DFT results

We ran r2SCAN+rVV10 on Ti2AgTe4 in No. 10 and found that its electric field gradient Vzz at Ag is -1.69 ×10²¹ V/m² and its asymmetry parameter of the electric field gradient at Ag is 0.95. When AlAu3Mg2 in No. 65 is calculated with r²SCAN, the electric field gradient Vzz at Mg is 0.33 ×10²¹ V/m², the asymmetry parameter of the electric field gradient at Mg is 0.07, the magnitude of the Mg quadrupole coupling constant is 1.59 MHz, the highest nuclear quadrupole resonance frequency of magnesium is 0.475 MHz, the electric field gradient Vzz at Al is -0.68 ×10²¹ V/m² and the asymmetry parameter of the electric field gradient at Al is 0.21. We ran r²SCAN on RhTiMg in No. 129 and found that its electric field gradient Vzz at Mg is 0.46 ×10²¹ V/m², its asymmetry parameter of the electric field gradient at Mg is 0.00, its magnitude of the Mg quadrupole coupling constant is 2.19 MHz, its highest nuclear quadrupole resonance frequency of magnesium is 0.657 MHz, its electric field gradient Vzz at Ti is 2.06 ×10²¹ V/m² and its asymmetry parameter of the electric field gradient at Ti is 0.00. We ran r2SCAN+U on Ni2O5S in No. 141 and found that its electric field gradient Vzz at Ni is -12.8 ×10²¹ V/m², its asymmetry parameter of the electric field gradient at Ni is 0.01, its magnitude of the Ni quadrupole coupling constant is 50.3 MHz, its highest nuclear quadrupole resonance frequency of nickel is 25.2 MHz, its electric field gradient Vzz at S is 1.05 ×10²¹ V/m² and its asymmetry parameter of the electric field gradient at S is 0.00. We ran r2SCAN+U on Sr4YTi5O15 in C2/m and found that its electric field gradient Vzz at Y is -2.23 ×10²¹ V/m² and its asymmetry parameter of the electric field gradient at Y is 0.33. We ran r²SCAN on AlGaAg2Sr in No. 44 and found that its electric field gradient Vzz at Sr is -2.20 ×10²¹ V/m², its asymmetry parameter of the electric field gradient at Sr is 0.14, its magnitude of the Sr quadrupole coupling constant is 16.2 MHz, its highest nuclear quadrupole resonance frequency of strontium is 2.70 MHz, its electric field gradient Vzz at Ga is -3.26 ×10²¹ V/m² and its asymmetry parameter of the electric field gradient at Ga is 0.22. When FrSc(CO3)2 in C2/c is calculated with r²SCAN, the electric field gradient Vzz at C is 2.74 ×10²¹ V/m² and the asymmetry parameter of the electric field gradient at C is 0.09. When FeCo5S8 in No. 216 is calculated with r²SCAN, the electric field gradient Vzz at Fe is 12.9 ×10²¹ V/m² and the asymmetry parameter of the electric field gradient at Fe is 0.00. When Ba2HfTaS6 in R-3m is calculated with r²SCAN, the electric field gradient Vzz at Hf is -13.0 ×10²¹ V/m², the asymmetry parameter of the electric field gradient at Hf is 0.00, the magnitude of the Hf quadrupole coupling constant is 1061 MHz and the highest nuclear quadrupole resonance frequency of hafnium is 227 MHz. We ran r²SCAN on Mn4NbTi in No. 160 and found that its electric field gradient Vzz at Ti is -1.31 ×10²¹ V/m², its asymmetry parameter of the electric field gradient at Ti is 0.00, its magnitude of the Ti quadrupole coupling constant is 7.80 MHz, its highest nuclear quadrupole resonance frequency of titanium is 1.67 MHz, its electric field gradient Vzz at Nb is -2.21 ×10²¹ V/m² and its asymmetry parameter of the electric field gradient at Nb is 0.00. We ran r2SCAN+rVV10 on Bi3PtTe in No. 11 and found that its electric field gradient Vzz at Te is 16.5 ×10²¹ V/m² and its asymmetry parameter of the electric field gradient at Te is 0.30. We ran r²SCAN on Ba2AcRhO6 in C2/m and found that its electric field gradient Vzz at Ac is -13.4 ×10²¹ V/m² and its asymmetry parameter of the electric field gradient at Ac is 0.24. When ordered Ba0.5Sr0.5Pd in No. 38 is calculated with r²SCAN, the electric field gradient Vzz at Ba is -2.47 ×10²¹ V/m², the asymmetry parameter of the electric field gradient at Ba is 0.80, the magnitude of the Ba quadrupole coupling constant is 14.1 MHz, the highest nuclear quadrupole resonance frequency of barium is 7.77 MHz, the electric field gradient Vzz at Sr is -3.24 ×10²¹ V/m² and the asymmetry parameter of the electric field gradient at Sr is 0.16. We ran r2SCAN+rVV10 on Cs3SrCd2Cl9 in P-3m1 and found that its electric field gradient Vzz at Sr is -0.76 ×10²¹ V/m², its asymmetry parameter of the electric field gradient at Sr is 0.00, its magnitude of the Sr quadrupole coupling constant is 5.59 MHz, its highest nuclear quadrupole resonance frequency of strontium is 0.932 MHz, its electric field gradient Vzz at Cd is 0.24 ×10²¹ V/m² and its asymmetry parameter of the electric field gradient at Cd is 0.00. When Pt4Ca3Sr2 in No. 14 is calculated with r²SCAN, the electric field gradient Vzz at Sr is -1.45 ×10²¹ V/m², the asymmetry parameter of the electric field gradient at Sr is 0.99, the magnitude of the Sr quadrupole coupling constant is 10.7 MHz and the highest nuclear quadrupole resonance frequency of strontium is 1.63 MHz. We ran r²SCAN on PaK2RbF8 in No. 119 and found that its electric field gradient Vzz at Rb is -3.44 ×10²¹ V/m², its asymmetry parameter of the electric field gradient at Rb is 0.00, its magnitude of the Rb quadrupole coupling constant is 11.1 MHz, its highest nuclear quadrupole resonance frequency of rubidium is 5.54 MHz, its electric field gradient Vzz at Pa is 1.31 ×10²¹ V/m² and its asymmetry parameter of the electric field gradient at Pa is 0.00. We ran r²SCAN on Hf2AgS4 in No. 227 and found that its electric field gradient Vzz at Ag is 0.00 ×10²¹ V/m², its electric field gradient Vzz at Hf is 0.67 ×10²¹ V/m², its asymmetry parameter of the electric field gradient at Hf is 0.00, its magnitude of the Hf quadrupole coupling constant is 54.9 MHz, its highest nuclear quadrupole resonance frequency of hafnium is 11.8 MHz and its electric field gradient Vzz at S is 1.70 ×10²¹ V/m². We ran r²SCAN on RhMg2 in No. 139 and found that its electric field gradient Vzz at Mg is 0.59 ×10²¹ V/m², its asymmetry parameter of the electric field gradient at Mg is 0.00, its magnitude of the Mg quadrupole coupling constant is 2.85 MHz, its highest nuclear quadrupole resonance frequency of magnesium is 0.854 MHz, its electric field gradient Vzz at Rh is 3.54 ×10²¹ V/m² and its asymmetry parameter of the electric field gradient at Rh is 0.00. When MnTeF2 in No. 166 is calculated with r2SCAN+U+rVV10, the electric field gradient Vzz at F is -3.05 ×10²¹ V/m² and the asymmetry parameter of the electric field gradient at F is 0.00. When Pt2Ta4C in No. 227 is calculated with r²SCAN, the electric field gradient Vzz at C is 0.20 ×10²¹ V/m² and the asymmetry parameter of the electric field gradient at C is 0.00. We ran r2SCAN+U+rVV10 on SnCrAgCl6 in No. 149 and found that its electric field gradient Vzz at Ag is 2.08 ×10²¹ V/m², its asymmetry parameter of the electric field gradient at Ag is 0.00, its electric field gradient Vzz at Cr is -0.149 ×10²¹ V/m², its asymmetry parameter of the electric field gradient at Cr is 0.15, its magnitude of the Cr quadrupole coupling constant is 0.539 MHz and its highest nuclear quadrupole resonance frequency of chromium is 0.270 MHz. We ran r²SCAN on SnGa4In2 in No. 65 and found that its electric field gradient Vzz at In is 2.91 ×10²¹ V/m², its asymmetry parameter of the electric field gradient at In is 0.62, its magnitude of the In quadrupole coupling constant is 54.3 MHz, its highest nuclear quadrupole resonance frequency of indium is 8.77 MHz, its electric field gradient Vzz at Sn is 3.61 ×10²¹ V/m² and its asymmetry parameter of the electric field gradient at Sn is 0.53. When HfScMgS4 in No. 74 is calculated with r²SCAN, the electric field gradient Vzz at Mg is -0.12 ×10²¹ V/m², the asymmetry parameter of the electric field gradient at Mg is 0.14, the magnitude of the Mg quadrupole coupling constant is 0.572 MHz, the highest nuclear quadrupole resonance frequency of magnesium is 0.171 MHz, the electric field gradient Vzz at Sc is 0.42 ×10²¹ V/m² and the asymmetry parameter of the electric field gradient at Sc is 0.93. When Cu7Rh in No. 225 is calculated with r²SCAN, the electric field gradient Vzz at Rh is 0.00 ×10²¹ V/m².